Calculated properties

C in Fd-3m, N on C's site next to a vacancy of C, charge +1, C3v symmetry, atom: the defect's N, with 3 C as neighbours
functional: r2SCAN
on-site force constant (stiffest axis, with all other atoms held): 42.6 eV/Å²
on-site force constant (middle axis, with all other atoms held): 41.5 eV/Å²
on-site force constant (softest axis, with all other atoms held): 24.6 eV/Å²

inward migration of nitrogen at the Co/Si-terminated (100) surface of CoSi, from the most stable adsorbed state of N to its most stable absorbed state at depth ≤ 2.15 Å, at 1.3 atoms/nm²
functional: r2SCAN+rVV10 on rescaled rev-vdW-DF2 geometries
remark: not checked against measurements; the slab may have a lower magnetic state
overall barrier (without zero-point energy): 2.49 eV

Si in Fd3̄m, No. 227, Si-site As at a perfect (undissociated) screw dislocation, Burgers vector 1/2⟨110⟩, line along ⟨110⟩, core structure: glide set, reconstructed with a double period, one defect per 15.4 Å of line
functional: HSE06 on r2SCAN geometries
remark: not checked against measurements
most stable charge state (at the core, Fermi level at mid-gap): 1 e
most stable charge state (in the bulk, Fermi level at mid-gap): 1 e
transition level above the bulk valence band (+1/0, at the core): 0.76 eV

4H-SiC, Mg substitutional on Si adjacent to a Mg substitutional on Si (MgSi–MgSi), Si h site and Si k site, spin polarization 2 μB at q=0, 3 μB at q=-1, metastable atomic arrangement at q=0
functional: r2SCAN
remark: may be a broken-symmetry spin state; the spin is unsure
mass-weighted displacement ΔQ between the charge states (0/-1): 0.87 amu^½ Å
largest displacement of an atom between the charge states (0/-1): 0.07 Å

adsorbate-free W (110) facet, O atom (bonded to 3 W of the surface) of the adsorbed product of the step OH* → O* + H* (earlier: OH is adsorbed alone), adsorbate coverage of 0.88 per nm²
functional: r2SCAN on r2SCAN+rVV10 geometries
remark: the product may have lower forms
Bader charge of O (ground state): -1.15 e
Bader charge of O (with the core hole, counting its charge): -0.78 e
adsorbate's gain of Bader electrons with the core hole (which overstates the charge transfer): 0.63

α-cristobalite SiO2(101) with 4.9 single silanols per nm², reaction O-AlEt2* + OH → O-AlEt(OH)* + Et (ligand's substitution by a radical; following O-H* + AlEt3 → O-AlEt2* + C2H6; the grafted Al is bonded to one O and one OH of the surface), 1.63 nm² cell
functional: RPBE//r2SCAN+rVV10
remark: not checked against measurements
transition-state energy (relative to the separated reactants): -2.47 eV
reverse barrier (from the adsorbed products): 0.00 eV
overall barrier (largest rise from any state to a later one, desorption included): 0.18 eV

the aqueous cleavage of the Si-Si bond of Si(SiH3)3-SiH3 (a cluster model of silicon) by F⁻ with NH4⁺, 3 further explicit waters, etchant at 1 mol/L, its parts already together, direct path with no adduct
functional: PBE0-D3(BJ)/SMD//B3LYP-D4
remark: this method missed its lab check; no saddle was found, so a constrained structure stands in for it
Gibbs energy of the first transition state relative to the separated reactants (Si-F forms and Si-Si breaks, 25 °C): 143.9 kJ/mol

Al3Sc in Pm-3m, randomly placed In atoms on Al sites, 5.8 per 100 lattice sites, or 8% of the Al sites
functional: PBEsol
density of states at the Fermi level: 0.34 states/(eV atom)

amorphous InZnO_x (In/Zn = 2/1), O atom (bonded to 2 In and 2 Zn; 2.87 Å from the defect) at an O vacancy holding one H (charge -1; as H on metal; the missing O was bonded to 3 In; nearest metals In at 1.9 Å, In at 2.0 Å, In at 2.7 Å, Zn at 3.0 Å and Zn at 3.1 Å)
functional: r2SCAN
remark: such values missed their lab check; a learned potential made the glass; it may ionize in a larger cell; metals trap two of the electrons, and in HSE06 such forms are almost never as stable as charge +1
quadrupole coupling C_Q of ¹⁷O: 3.23 MHz
field-gradient asymmetry η: 0.58

the reaction Ni(iPr-amd)2* → Ni(iPr-amd)* + iPr-amd* on Ni/Si-terminated NiSi(111) precovered with 0.6 iPr-amd per nm², 1.54 nm² cell, iPr-amd: N,N'-diisopropylacetamidinate
functional: rev-vdW-DF2
remark: this method missed its lab check on clean surfaces' barriers; the surface itself rearranges; the layer rearranges into a higher form than its reference, and a lower one may exist; the clean surface was searched harder than the layer; DFT didn't follow the whole path; it binds differently on the clean surface; the clean surface's value is doubtful
energy of the transition state less that on the clean surface, both relative to the gas: 1.50 eV

AbC AcB-stacked antiparallel heterobilayer of CdI₂-type ZnBr₂ (top) and ZrSe₂ (bottom), stacking notation starts at the bottom, capitals mark anions, common in-plane lattice imposed on the layers
functional: LDA
remark: not checked against measurements
interlayer spacing between the facing atomic planes: 2.995 Å
electrostatic potential step (vacuum above minus below): 197.4 mV
interlayer shear mode of rigid layers: 16.5 cm-1
interlayer breathing mode of rigid layers: 32.5 cm-1

aqueous half-reaction [Ce(H₃SiO₄)(H₂O)₇]³⁺ + e⁻ → [Ce(H₃SiO₄)(H₂O)₇]²⁺, ligand, in any protonation state: silicate
functional: r2SCAN-D4/SMD//B3LYP-D4 with no outer waters and a literature proton hydration energy
remark: the same calculation in ωB97M-V/SMD missed its lab check; the method's mean absolute error on like measurements is 0.26 V; Ce's f orbital was held fixed, which can move it by several kJ/mol
standard reduction potential vs SHE: 1.09 V

amorphous phase of In-Ga-Zn-O with 2:1:3 cation stoichiometry, O atom (neighbours Zn at 1.89 Å (which has 5 O), Ga at 1.92 Å (4 O), Zn at 1.97 Å (4 O), In at 2.45 Å (6 O); 3.93 Å from the defect) at an O vacancy (charge +2; the missing O was bonded to 2 In, 1 Ga and 1 Zn; nearest metals In at 2.2 Å, Ga at 2.3 Å, In at 2.3 Å, Zn at 2.9 Å and Zn at 3.4 Å), convolved with a 1 eV broadening function, energies calibrated on the observed peak of ZnO
functional: r2SCAN with a full core hole
remark: not checked against measurements; a learned potential made the glass; includes a lasting rearrangement of the glass
peak cross-section of the O K-edge absorption (1st of 3 peaks): 0.71 Mb
peak cross-section of the O K-edge absorption (2nd of 3 peaks): 1.09 Mb
peak cross-section of the O K-edge absorption (3rd of 3 peaks): 0.46 Mb

amorphous Al2O3 with 7.2 OH per nm², band of the bend of OH bonded to two Al (the highest in wavenumber of 3 such; 2 modes per cell) at the reacting site before the step O-H* + HfCl4 → O-HfCl3* + HCl, 1.1 nm² cell
functional: rev-vdW-DF2
remark: not checked against measurements; one small patch, and a learned potential made the glass; other bonds also changed, which the equation doesn't show
infrared intensity (per cell, field normal to the surface): 25 km/mol

gaseous Hf(SiH3)(NMe2)3, name: tris(dimethylamido)(silyl)hafnium
functional: binary-encounter-Bethe (BEB) theory on Hartree-Fock orbitals with an ωB97M-V threshold
remark: not checked against measurements
electron-impact ionization rate coefficient (Maxwellian electrons, kT = 2 eV): 1.1e-15 m³/s
electron-impact ionization rate coefficient (Maxwellian electrons, kT = 3 eV): 7.8e-15 m³/s
electron-impact ionization rate coefficient (Maxwellian electrons, kT = 5 eV): 4.6e-14 m³/s
electron-impact ionization rate coefficient (Maxwellian electrons, kT = 10 eV): 2.2e-13 m³/s

amorphous phase of In-Ga-Zn-O with 4:2:3 cation stoichiometry, O atom (bonded to 3 In; to 3 In and 1 Zn without the defect; 2.76 Å from the defect) at an O vacancy holding two H (charge 0; as two H on metals; the missing O was bonded to 1 In, 1 Ga and 2 Zn; nearest metals Ga at 1.6 Å, Zn at 1.9 Å, In at 2.5 Å, Zn at 2.7 Å and Zn at 3.4 Å)
functional: HSE06 on r2SCAN geometries
remark: such values missed their lab check; a learned potential made the glass
quadrupole coupling C_Q of ¹⁷O: 4.65 MHz